Simulation summary

At the r²SCAN with semicore states level, a Zn atom (bonded to 4 O at 1.90 to 2.23 Å) in a-In–Ga–Zn–O with cation ratio In:Ga:Zn = 4:2:3 (non-defective cell, melt-quench realization 6) (remark: such values missed their lab check; a learned potential made the glass) shows a ⁶⁷Zn quadrupole coupling C_Q (eQV_zz/h) of 31.8 MHz.

According to LAK on r²SCAN geometries, a Zn atom (bonded to 4 O; 3.35 Å from the defect) at an O vacancy holding two H (charge +2; as one H on metal and a hydroxyl; the missing O was bonded to 1 In and 2 Ga; nearest metals Ga at 1.7 Å, In at 2.2 Å, Ga at 2.5 Å, Zn at 3.0 Å and Ga at 3.5 Å) in InGaZnO₄ in a low-density amorphous state at 5.53 g/cm³ (remark: such values missed their lab check; a learned potential made the glass) has a ⁶⁷Zn quadrupole coupling C_Q (eQV_zz/h) of -11.5 MHz.